Task: estimate the vdW-DF2 result for Ti3GeC(110) (space group Cmcm) (12.1 Å thick film).
Answer: work function Φ 3.92 eV

Task: estimate the PBEsol result for MnFeCo2Ni4 (space group P4mm).
Answer: near-Fermi-level density of states (DOS, window half-width ≈ 0.4 eV) 1.134 states/eV per atom, spin polarization around the Fermi energy -1.02 % and maximum local spin moment 2.810 μ_B

Q: What does HSE06+D3(BJ) give for a freestanding sheet of SnZrSSe3 (space group Pmn21) (1-layer)?
A: The calculated smallest direct gap is 1.257 eV.

Task: estimate the r2SCAN result for an Ag(Au) center (6-fold site) in Au5Pt5Ba2 (space group Pmmm) (site fraction 1/10).
Answer: substitution energy 0.25 eV